S diffusion along the Σ13 (320)[001] symmetric tilt grain boundary in fcc Cu; r2SCAN meta-GGA (remark: this method missed its lab check); energy difference between substitutional S and the most stable state of S there: 0.00 eV; energy difference between the substitutional S–vacancy pair on Cu sites and the most stable state of S there: 0.18 eV; interstitial or interstitialcy S defect energy, with the most stable S state there as zero: 0.22 eV
gaseous Y(MeCp)3, name: tris(methylcyclopentadienyl)yttrium; G0W0@ωB97X-D3(BJ)//ωB97X-D3(BJ) (remark: not checked against measurements); electron binding energy of occupied level 1, numbered downward from the highest with degenerate levels taken together: 7.1 eV; electron binding energy of occupied level 2, numbered downward from the highest with degenerate levels taken together: 8.2 eV; electron binding energy of occupied level 3, numbered downward from the highest with degenerate levels taken together: 8.8 eV; electron binding energy of occupied level 4, numbered downward from the highest with degenerate levels taken together: 12.0 eV; electron binding energy of occupied level 5, numbered downward from the highest with degenerate levels taken together: 12.2 eV; electron binding energy of occupied level 6, numbered downward from the highest with degenerate levels taken together: 12.5 eV
atomic tungsten adsorbed on suspended monolayer 2H-WS2 subjected to 4% equibiaxial tension; dielectric-dependent range-separated hybrid r2SCAN (remark: a further charge may be stable); thermodynamically stable charge state with the Fermi level at mid-gap: 0.00 e; upper limit of the stable charge-state range: 1 e; most negative thermodynamically stable charge: -1 e
fcc Ir(111)/H/fcc Ir(111) junction with 3.5 H atoms per nm², stack order bottom → top, close-packed atomic rows parallel, both electrodes aligned; r2SCAN meta-GGA (remark: an idealized interface); average Bader charge per H atom in the interlayer: -0.07 e; minimum H-Ir distance: 1.81 Å
one Ca atom on free-standing monolayer 1H-WSe2 with O in place of one Se of the upper face; HSE06+rVV10 on r2SCAN+rVV10 geometries (remark: the same calculation in r2SCAN+rVV10 missed its lab check); adsorption energy at the most stable site, relative to the isolated atom (positive = bound): 1.70 eV; energy at the penetration transition state, referenced to the free atom: 2.80 eV; relative energy of the deepest site (zero: adatom on pristine sheet): -0.95 eV; transition-state energy of through-layer migration, adatom on the pristine layer as reference: 3.55 eV
adsorbate-free W(110), reaction AlHMe2 → AlMe2* + H* (dissociative adsorption), 1.13 nm² supercell; RPBE//r2SCAN+rVV10 (remark: r2SCAN+rVV10 missed its lab check on barriers; a barrierless path may exist; a lower path may exist); forward reaction barrier from the adsorbed state: 0.12 eV; TS energy vs. separated reactants: -1.74 eV; activation energy of the reverse reaction: 0.18 eV
otherwise clean pseudomorphic Ge0.875Sn0.125(001)-2×1 on Ge (−1.9% in-plane strain), reaction Cl* + H* → HCl(g) (recombinative desorption) at neighbouring atoms of two dimers in one row (Ge-Cl and Ge-H), 2.56 nm² supercell; HSE06-D3(BJ)//r2SCAN+rVV10 (remark: not checked against measurements; a state with two lone dangling bonds may have a lower, spin-polarized form; one random arrangement of the alloy); reaction energy including product desorption: 1.72 eV; energy of reaction to the adsorbed products (desorption not included): 1.41 eV; energy of desorption of the gaseous product: 0.31 eV
hexagonal lanthanum oxide, F_O-Si_La pair, charge 0, at a 4-fold site of O, C1 but nearly Cs symmetry, local vibrational mode: the highest of 2; r2SCAN meta-GGA (remark: its lab check passed, but had no case like this); harmonic vibrational frequency shift on substituting ³⁰Si for the defect's ²⁸Si: -6.2 1/cm
otherwise hydrogen-covered silicon (001)-(2×1) surface, reaction SiCl4(g) → SiCl3* + Cl* (dissociative adsorption) at neighbouring atoms of two dimers in one row (bare Si and bare Si), 2.36 nm² supercell; RPBE//r2SCAN+rVV10 (remark: not checked against measurements); adsorption energy before reaction, E(adsorbed) − E(separated): 0.27 eV; reaction energy from separated reactants to product: -1.75 eV
amorphous multicomponent oxide with In, Ga and Zn cations in a mole ratio of 5:1:3, O atom (bonded to 2 In and 2 Zn; 3.34 Å from the defect) at an O vacancy holding one H (charge -1; as H on metal; the missing O was bonded to 2 In and 2 Zn; nearest metals In at 1.7 Å, In at 2.0 Å, Zn at 2.3 Å, Zn at 2.9 Å and Ga at 3.6 Å); r2SCAN meta-GGA (remark: such values missed their lab check; a learned potential made the glass; it may ionize in a larger cell; metals trap two of the electrons, and in HSE06 such forms are almost never as stable as charge +1); C_Q(¹⁷O): 2.73 MHz; electric field gradient asymmetry parameter: 0.21
gaseous SnCl2(AsH3), name: (arsine)dichlorotin; binary-encounter-Bethe (BEB) theory on G0W0 levels//ωB97X-D3(BJ) (remark: this method missed its lab check); peak electron-impact total ionization cross section (TICS): 17.2 Å²
ZnTe:Cu (F-43m, N_Cu = 5.6×10²⁰ cm⁻³, 3.12% of Zn sites), regular array of uncharged dopant atoms, r2SCAN+rVV10-optimized cell of the undoped host, spin-orbit effects omitted; LAK on r2SCAN geometries (remark: not checked against measurements); Fermi level position below the valence band maximum of the undoped host at the same hole concentration with a jellium background: 0.161 eV
product complex of the gas-phase ligand exchange Ir(hfac)(CO)2 + Zn(C2H5)2 → Ir(C2H5)(CO)2 + Zn(C2H5)(hfac), singlet; hfac: hexafluoroacetylacetonate; PW6B95-D3(BJ)//ωB97X-D3(BJ) (remark: not checked against measurements); ΔH_298 with respect to the isolated reactants: -57.3 kJ mol⁻¹
chlorinated monoclinic HfO2(-111) surface at a Cl coverage of 9.2 nm⁻², ligand transfer Cl* + Hdmae → dmae* + HCl (dmae = 2-dimethylaminoethoxide), which hands dmae to a top Hf atom (originally bonded to 4 O and 3 Cl), 1.31 nm² supercell; r2SCAN+rVV10 (remark: a far lower form of the product probably exists; includes the strain of a crowded layer); ZPE correction to the reaction energy (separated reactants → separated products): -0.04 eV
the aqueous equilibrium [Pb(C2H4NO2)(H2O)3]⁺ ⇌ [Pb(C2H4NO2)(OH)(H2O)] + H2O + H⁺, ligand, in any protonation state: glycinate; DLPNO-CCSD(T)/CBS//B3LYP-D4 plus ωB97M-V/SMD solvation with no outer waters and a literature proton hydration energy (remark: the same calculation in ωB97M-V/SMD missed its lab check; the method's mean absolute error on like measurements is 4.4 log units); pK_a at 25 °C: 7.4
reaction SiH2I2* → SiH2I* + I* on Si-terminated tetragonal MoSi2(112) precovered with 3.6 (Cp) per nm², supercell area of 1.65 nm²; RPBE//rev-vdW-DF2 (remark: the layer rearranges into a higher form than its reference, and a lower one may exist; the search may have missed a lower arrangement of the layer; the reactant is unbound in this method, so this means little); activation barrier relative to the adsorbed reactant: 1.98 eV
amorphous GaZnO_x (Ga/Zn = 5/1), Ga atom (bonded to 4 O; 3.36 Å from the defect) at interstitial H (charge -1; as a hydroxyl; nearest metals Ga at 2.2 Å, Zn at 2.5 Å, Ga at 2.5 Å, Ga at 2.7 Å and Ga at 3.1 Å); r2SCAN meta-GGA (remark: not checked against measurements; a learned potential made the glass; metals trap two of the electrons; includes a lasting rearrangement of the glass; without the cell's charged background, about 0.2 eV higher per unit of positive charge; with the core hole its sign may differ); Ga 1s XPS binding energy shift (initial-state approximation) referenced to the mean of all Ga sites in the defect-free film: -0.17 eV; ΔE_B(Ga 1s, initial state) with respect to the same site in the defect-free cell: -0.14 eV
α-cristobalite SiO2(101) surface with 4.9 single silanol groups per nm², band of the Si-O stretch of OH bonded to Si and Zn (one mode per cell) at the reacting site after the step Zn-O-H* + Hf(NMe2)4 → Zn-O-Hf(NMe2)3* + HNMe2 (earlier: ZnMe2 binds at O-H and loses Me as CH4, then H2O replaces the grafted group's Me with OH, releasing CH4), 1.6 nm² surface cell; rev-vdW-DF2 (remark: such values missed their lab check in r2SCAN+rVV10; the product may have lower forms); harmonic wavenumber: 823 1/cm
C/1H-MoS2 (one C atom, pristine free-standing monolayer), at its landing site; RPBE-D3(0) on r2SCAN+rVV10 geometries; net spin moment: 2 μB
outward F diffusion at Mo(111), fluorine overlayer of 5.8 atoms/nm² (3 per cell), most loosely bound atom migrating from its most stable interstitial site in the top 2.15 Å to its most stable adsorption site, others left adsorbed; rev-vdW-DF2 (remark: not checked against measurements; a lower route may have been missed); overall classical barrier height (ZPE excluded): 0.25 eV; ZPE correction to the activation energy: -0.02 eV; attempt frequency ν_0 (T = 300 °C): 5.4e+12 s⁻¹
clean GaN(10-10) surface, ordered monolayer of the carboxylic acid C13H26O2 (R-COOH → RCOO* + H*, R = dodecyl, H* on a surface anion), packing density 2.43 molecules/nm², 2 per supercell; BEEF-vdW on rev-vdW-DF2 geometries (remark: this kind of calculation missed its lab check; such changes were mostly too negative); work function shift relative to the uncoated surface, from the vacuum potential step in the absence of band bending: -0.99 eV
amorphous Al2O3 (bare surface), one impact of a neutral 25 eV Ar atom, impinging along the normal 0.1 Å from the top atom (O), path 0.10 Å from O at the top and 1.49 Å from Al sunk 0.5 Å below the top, 0 K substrate, snapshot at maximum force on the projectile; r2SCAN molecular dynamics (remark: the total energy wasn't well conserved; one trajectory, not a mean; a learned potential made the glass); kinetic energy (KE) of the impinging particle: 10.41 eV
Y/Cl co-substituted polar orthorhombic Hf0.5Zr0.5O2, Y at 6.25% of the cation sublattice and Cl at 3.12% of the anion sublattice, σ = 0, single SQS configuration, Hf15Zr15Y2O62Cl2; DFT-LDA (remark: not checked against measurements); mean high-frequency relative permittivity: 5.34
amorphous multicomponent oxide with In, Ga and Zn cations in a mole ratio of 2:1:1, In atom (bonded to 5 O; to 6 O without the defect; 2.60 Å from the defect) at an O vacancy with one H 3.4 Å away (charge -1; as H on metal; the missing O was bonded to 3 In and 1 Zn; the metals nearest to the vacant site are Ga at 1.6 Å, In at 1.7 Å, In at 2.4 Å, Zn at 3.0 Å and In at 3.6 Å); HSE06 on r2SCAN geometries (remark: such values missed their lab check, which had only other elements; a learned potential made the glass; metals trap two of the electrons, and in HSE06 such forms are almost never as stable as charge +1; the sign means little, as η is near 1); ¹¹⁵In NMR quadrupolar coupling parameter C_Q: -203 MHz
the third intermediate in the aqueous cleavage of the Si-O bond of Si(OH)2F-OSi(OH)3 (a cluster model of SiO2) by acid hydrolysis with H3O⁺, 1 further explicit water, etchant at 1 mol/L, associative path; at this point: adduct; ωB97M-V/SMD//B3LYP-D4; Si–O(leaving group) Wiberg bond index: 0.31; IAO-derived charge of the silicon center: 1.96 e; intrinsic atomic orbital (IAO) charge of the departing oxygen: -0.83 e
gaseous ZrCl2(OMe), name: dichloro(methoxo)zirconium; G0W0@ωB97X-D3(BJ)//ωB97X-D3(BJ) (remark: not checked against measurements); electron binding energy of occupied level 7, numbered downward from the highest with degenerate levels taken together: 13.0 eV; electron binding energy of occupied level 8, numbered downward from the highest with degenerate levels taken together: 16.1 eV; electron binding energy of occupied level 9, numbered downward from the highest with degenerate levels taken together: 16.2 eV; electron binding energy of occupied level 10, numbered downward from the highest with degenerate levels taken together: 22.7 eV; electron binding energy of occupied level 11, numbered downward from the highest with degenerate levels taken together: 24.2 eV; electron binding energy of occupied level 12, numbered downward from the highest with degenerate levels taken together: 30.8 eV
Si–Si oxidation by HO2⁻(aq) in silicon modeled as the SiF3-SiH(SiH3)2 cluster, multistep oxidation in 1 M etchant with 3 extra explicit solvent waters; ωB97M-V/C-PCM//B3LYP-D4 (remark: this method missed its lab check; the change with temperature is unreliable; another path, with a much lower barrier, may be taken instead); log10 of the Eyring rate constant per bond (s⁻¹) at 80 °C and 1 M etchant: 6.2
Bi3SbTe6 (R-3m), H_i center, ordered alloy; HSE06 hybrid DFT (remark: a lower state may be missing; spin-orbit coupling matters here, and is left out; this method missed its lab check); (-1/+1) defect level above the top of the valence band: 0.48 eV; (-1/+1) defect level below the bottom of the conduction band: 0.24 eV
O-deficient site (V_O) with added N close to the a-SiO2/a-InGaZnO4 interface, 3.1 Å from interface 2 on the amorphous InGaZnO4 side; HISS (remark: one site in one model; the passivant doesn't stay bonded at the defect; includes a wider rearrangement of the stack; an unsure charge correction; its depth differs with its charge; the same calculation in HSE06 missed its lab check); +5/0 trap level above the valence band edge of amorphous InGaZnO4: 2.42 eV; +5/-1 trap level above the valence band edge of amorphous InGaZnO4: 2.43 eV
single F-for-O substitution in an amorphous oxide with cation composition In:Ga:Zn = 2:1:3, O site with initial bond lengths O–In = 2.10, 2.10, 2.26 Å and O–Zn = 2.17 Å; r2SCAN meta-GGA (remark: a learned potential made the glass; not checked against measurements; one site in one model); Fermi level, counted upwards from the conduction band minimum, at which the ion takes two electrons and parts into a neutral O vacancy and a distant ion (charge +1): 1.30 eV
zinc oxide (ZnO), Ag_Zn-V_Zn pair, charge +1, spin 1, about C1 symmetry, nucleus: O with 3 Zn at 2.01 Å, with the most spin; HSE06 hybrid DFT (remark: the ground state is unsure); smallest-magnitude principal value of the ¹⁷O hyperfine tensor: 36.2 MHz; intermediate-magnitude principal value of the ¹⁷O hyperfine tensor: 36.5 MHz; largest-magnitude principal value of the ¹⁷O hyperfine tensor: -154 MHz; core-polarisation term of the isotropic ¹⁷O HFCC: 54.7 MHz
Cu(hfac)(vtms) adsorbed on Al-terminated θ-CuAl2(001) precovered with 1.6 CH3CH(CH2)CH3 per nm², 1.83 nm² cell, hfac: hexafluoroacetylacetonate, vtms: vinyltrimethylsilane, SiC5H12; rev-vdW-DF2 (remark: the layer has a lower arrangement that the search missed); sum of net atomic Bader charges over the adsorbate: -2.51 e; adsorption-induced work function change: 0.19 eV; highest-frequency harmonic mode of the adsorbate: 3090 1/cm